Compound	Space group	Method	Remark	B_0 [GPa]
hexagonal ZrPtZn	P-62m	SevenNet-0 (machine-learned potential)	-	138
Sc2SbS	R3m	PBEsol	-	81
Be2AsN3	Cmc21	PBEsol	-	198
orthorhombic Na2LiZr3Rh3Sn3	Imm2	PBEsol	-	125
tetragonal ZnInAlS4	I-4	PET-OMAD-S (machine-learned potential)	-	42
hexagonal YZnP	P-6m2	HISS	-	96
triclinic KGaGeSe3S	P1	PET-OMAD-S+D3(BJ) (machine-learned potential)	-	20
rhombohedral LiRhSe2	R-3m	HSE06	-	60
rhombohedral Ni5Pd	R32	SevenNet-l3i5 (machine-learned potential)	-	199
Pb5Sb2OTe	P4/mmm	N12	-	47
rhombohedral Al8P7As	R3m	PBEsol	-	85
Zr2Nb2CO3	Cmmm	MACE-MPA-0 (machine-learned potential)	doubtful: it relaxed to a cell whose proportions differ from the given one's by over 8%	209
ScInPbBr6	P312	PBEsol	-	16
orthorhombic Hf4NiZn	Cmmm	PBEsol	-	131
hexagonal NbNiSn	P63/mmc	PET-OMat-S (machine-learned potential)	-	151
monoclinic Ni2CuAl5	Pm	PBEsol	-	126
rhombohedral Pd2PtTe6	R-3	PBEsol	-	69
Mg3GaO	Pm-3m	PBEsol	-	72
Bi3AlSe6	R3m	GFN1-xTB (tight binding)	-	43
LuZrZnCd	I4/mmm	PBEsol	-	89
tetragonal Cs3KS2	P-4m2	PBEsol	-	16
tetragonal LiAlSiO4	I-4	PET-MAD-S 1.6 (machine-learned potential)	-	65
K3AgBr3I	Cm	PET-OMat-S (machine-learned potential)	-	12
hexagonal Pt5Cu	P-62m	PET-OMat-S (machine-learned potential)	-	219